{"formula": "rhombohedral MoTeSe", "sg": "R3m, rhombohedral", "xc": "LAK", "hole mass (harmonic mean over directions) [m_e]": 0.966}
{"formula": "cubic NaLiZn₃Te₄", "sg": "F4̄3m, cubic", "case": "2 + 2 superlattice", "xc": "DFT-LDA", "hole mass (harmonic mean over directions) [m_e]": 0.248}
{"formula": "monoclinic ordered Mg₀.₅Zn₀.₅S₀.₇₅Se₀.₂₅", "sg": "Cm, monoclinic", "case": "4 + 4 superlattice", "xc": "r2SCAN meta-GGA", "remark": "doubtful", "hole mass (harmonic mean over directions) [m_e]": 0.619}
{"formula": "monoclinic ordered Sc₀.₅Al₀.₂₅Ga₀.₂₅N", "sg": "P2/m, monoclinic", "case": "2 + 2 superlattice", "xc": "DFT (PBEsol)", "hole mass (harmonic mean over directions) [m_e]": 0.416}
{"formula": "monoclinic AlGaO₃", "sg": "Cm, monoclinic", "case": "1 + 1 superlattice", "xc": "DFT (PBEsol)", "remark": "doubtful", "hole mass (harmonic mean over directions) [m_e]": 2.982}